Simulation summary

aminated monoclinic HfO2(001), with 3.8 bridging NH2 and 3.8 bridging OH per nm², F atom (bonded to 2 Hf of the surface) of reacted MoF6 (split into F5Mo (on O) and F (on Hf)), coverage 0.95 per nm² | HSE06 ΔSCF on r²SCAN+rVV10 geometries (remark: its lab check passed, but had no case like this; the surface is metastable, as it has a lower form; other products may be lower) | binding energy E_b of the fluorine 1s level with respect to the vacuum level of the surface without adsorbates (calibrated to one measured line) 689.43 eV